Crystal; Symmetry; System; Theory; Remark; Result
PtAs2; Pa-3; -; r2SCAN; -; "vibrational contribution to the free energy at 50 K 36 meV atom⁻¹; vibrational contribution to the free energy at 100 K 33 meV atom⁻¹; vibrational contribution to the free energy at 200 K 18 meV atom⁻¹; vibrational contribution to the free energy at 298 K -8 meV atom⁻¹; vibrational contribution to the free energy at 600 K -129 meV atom⁻¹; vibrational contribution to the free energy at 1000 K -349 meV atom⁻¹"
3R-S₂W; R3m; at 600 kelvin; r2SCAN+rVV10; -; "lattice thermal conductivity (κ_l) along [100] 91 W/(m K); lattice thermal conductivity κ_l in the b direction 91 W/(m K); c-axis phonon thermal conductivity k_ph 1.5 W/(m K)"
Cu₂MgMnS₄; I-42m; -; r2SCAN; -; "Cu-projected mean phonon frequency 132 1/cm; Mg-projected mean phonon frequency 244 1/cm; Mn-projected mean phonon frequency 191 1/cm; S-projected mean phonon frequency 244 1/cm"
Ca2InGaO5; Cmc21; -; r2SCAN; signs depend on the cell's orientation; "piezoelectric coefficient d15 7.7 pC/N; piezoelectric coefficient d24 -1.0 pC/N; piezoelectric coefficient d31 0.6 pC/N; piezoelectric coefficient d32 -3.1 pC/N; piezoelectric coefficient d33 5.8 pC/N"
Gd₄O₄Se₄Ti; C2/m; -; r2SCAN; has imaginary modes; "most imaginary phonon frequency -111 1/cm; maximum phonon frequency 630 1/cm"
SrSbO2Cl; Cmcm; -; r2SCAN; -; "rms vibrational amplitude of strontium along a single axis at T = 0 K 0.042 angstrom; rms vibrational amplitude of antimony along a single axis at T = 0 K 0.035 angstrom; rms vibrational amplitude of oxygen along a single axis at T = 0 K 0.057 angstrom; rms vibrational amplitude of chlorine along a single axis at T = 0 K 0.062 angstrom"
ZrAl3-type Pd₃Tl; -; -; r2SCAN+SOC; The undoped crystal's own electrons and holes change the coefficient by 10 μV/K or more up to 10²¹ per cm³ at 300 K, up to 10²¹ at 600 K and up to 10²¹ at 900 K, and the second set's often at heavier doping and lower temperature too. Those values, of which some even have their sign reversed, hang on the overlap, and on giving electrons and holes the same relaxation time; "intrinsic a-axis conductivity normalised by the relaxation time τ at room temperature 130 ×10¹⁸ per Ω m s; intrinsic a-axis conductivity normalised by the relaxation time τ at 600 K 130 ×10¹⁸ per Ω m s; intrinsic a-axis conductivity normalised by the relaxation time τ at 900 K 140 ×10¹⁸ per Ω m s; relaxation-time-normalized electrical conductivity of the undoped crystal parallel to the c axis at room temperature 110 ×10¹⁸ per Ω m s; relaxation-time-normalized electrical conductivity of the undoped crystal parallel to the c axis at 600 K 100 ×10¹⁸ per Ω m s; relaxation-time-normalized electrical conductivity of the undoped crystal parallel to the c axis at 900 K 110 ×10¹⁸ per Ω m s"
Cl₉RbW₃; P-3; -; r2SCAN+U; -; net magnetization 0.0 Bohr magnetons per atom
BHf₄N₃; Pm-3m; -; r2SCAN; -; "N(E_F) including spin-orbit coupling 0.26 per eV per atom; E_coh with spin-orbit coupling 7.24 eV/atom"
La₂NiO₆Ti; P2₁/c; at 600 kelvin; r2SCAN+U; -; "frequency at which the normalised accumulated lattice thermal conductivity for 100 nm crystallites reaches 50% 61 1/cm; frequency at which the normalised accumulated lattice thermal conductivity for 100 nm crystallites reaches 90% 232 1/cm"
PtS2; Fd-3m; -; r2SCAN; -; "frequency ω of the strongest infrared-active mode 314 1/cm; absolute infrared intensity of the most intense band 370 km/mol; total IR intensity 378 km/mol; max. polar LO freq. 330 1/cm"
HfInO₆Ta; P-31c; -; r2SCAN; -; "maximum phonon frequency 752 1/cm; average phonon frequency 359 1/cm; θ_D (from mean phonon frequency) 689 K; maximum phonon gap 43 1/cm; zero-point energy correction 66.8 meV atom⁻¹; isochoric specific heat capacity (298 K) 0.299 J/g·K"
Cu₂MnS₂Se₂Sn; C2; -; r2SCAN; may be too low, without LO-TO splitting; maximum phonon frequency 327 1/cm
As₄Ga₂MgSn; I-42m; at 300 kelvin; r2SCAN+rVV10; -; "phonon frequency at which cumulative κ_lat reaches 50% of the total 42 1/cm; phonon frequency at which cumulative κ_lat reaches 90% of the total 104 1/cm"
NbNi₂ScSn₂; R3m; -; r2SCAN; -; "rms vibrational amplitude of scandium in the c direction at 298 K 0.071 angstrom; u_rms of Sc perpendicular to c at 298 K 0.071 angstrom; rms vibrational amplitude of niobium in the c direction at 298 K 0.061 angstrom; u_rms of Nb perpendicular to c at 298 K 0.062 angstrom; rms vibrational amplitude of nickel in the c direction at 298 K 0.067 angstrom; u_rms of Ni perpendicular to c at 298 K 0.067 angstrom"
AuAlS2; R-3m; -; r2SCAN; -; "frequency ω of the strongest infrared-active mode 351 1/cm; absolute infrared intensity of the most intense band 1215 km/mol; total IR intensity 1656 km/mol; max. polar LO freq. 504 1/cm"
Li8TaNb7O24; R3; holes; r2SCAN+SOC; -; "S (300 K, doping 1e+18 cm⁻³) 736 μV K⁻¹; S (300 K, doping 1e+19 cm⁻³) 538 μV K⁻¹; S (300 K, doping 1e+20 cm⁻³) 344 μV K⁻¹; S (300 K, doping 1e+21 cm⁻³) 172 μV K⁻¹"
B₄Ti₃; Immm; -; r2SCAN; -; "α_a (300 K) 4.9 10⁻⁶/K; α_b (300 K) 6.4 10⁻⁶/K; lattice thermal expansion coefficient (1/c)(dc/dT) at room temperature 5.3 10⁻⁶/K"
Cd₂Hg₂Se₅Zn; I-4m2; valence-band holes; HSE06+SOC; -; "S (300 K, doping 1e+18 cm⁻³) 444 μV K⁻¹; S (300 K, doping 1e+19 cm⁻³) 261 μV K⁻¹; S (300 K, doping 1e+20 cm⁻³) 124 μV K⁻¹; S (300 K, doping 1e+21 cm⁻³) 38 μV K⁻¹"
ordered BeSe₀.₅S₀.₅; P-4m2; electron transport; r2SCAN+SOC; -; "S (600 K, doping 1e+18 cm⁻³) -456 μV K⁻¹; S (600 K, doping 1e+19 cm⁻³) -264 μV K⁻¹; S (600 K, doping 1e+20 cm⁻³) -114 μV K⁻¹"
CaCuAsO4; Imma; electrons; r2SCAN+SOC; -; "(S²σ/τ)_max at room temperature 4.0 ×10¹⁰ W/(m K² s); (S²σ/τ)_max at T = 600 K 11 ×10¹⁰ W/(m K² s); (S²σ/τ)_max at T = 900 K 19 ×10¹⁰ W/(m K² s)"
BiF₇Si; P2₁; at 300 kelvin; r2SCAN; -; "third-order anharmonic force in classically sampled thermal configurations as a percent of the harmonic force 15; 100 × τ_4ph⁻¹/τ_total⁻¹ for heat-carrying modes 25; off-diagonal contribution to lattice thermal conductivity in percent 28"
CClLaN₂; P2₁/m; at 600 kelvin; r2SCAN; -; "frequency at which the normalised accumulated lattice thermal conductivity for 100 nm crystallites reaches 50% 71 1/cm; frequency at which the normalised accumulated lattice thermal conductivity for 100 nm crystallites reaches 90% 179 1/cm"
BaGeO₈V₂; C2/m; -; r2SCAN; -; mean atomic volume 15 Å^3/atom